DFT results

Within MACE-MPA-0+D3(BJ) (machine-learned potential), BaCaSe<sub>2</sub> [P6<sub>3</sub>/mmc, No. 194] is found to have a formation energy of -2.05 eV per atom.
Within HSE06, orthorhombic LaScN2 [Cmmm] is found to have a calculated bandgap energy of 0.30 eV.
Within N12, NaGeSb [R3m, No. 160] is found to have a C<sub>44</sub> of 11.63 GPa, a Poisson's ratio (Hill) of 0.249, a speed of sound (longitudinal, polycrystalline) of 3.380 km/s, a speed of sound (shear waves, polycrystal) of 1.954 km/s and a θ<sub>D</sub> from the mean sound velocity of 214.1 K.
ZrTiGe2O8 [Immm] was studied in GLLB-SC, where its calculated bandgap energy equals 3.49 eV.
Li<sub>2</sub>BaSnO<sub>4</sub> [I-42m, No. 121] was studied in LDA, where its average high-frequency dielectric constant equals 3.744, its mean long-wavelength refractive index equals 1.935 and its birefringence (n<sub>e</sub> − n<sub>o</sub>) equals 0.042.
Within PET-MAD-S 1.6 (machine-learned potential), Nb<sub>6</sub>SbAl [Pm-3, No. 200] is found to have a formation energy of -0.30 eV per atom.
Within r2SCAN+D3(BJ)-ATM, HfZr2SiO8 [P-42m] (remark: doubtful) is found to have a direction-averaged hole mass m<sub>h</sub> (harmonic mean) of 3.013 m₀.
Within HSE06, NbMnTe4 [P2/m] (on the lattice of IrMnTe4) is found to have a calculated bandgap energy of 0.00 eV.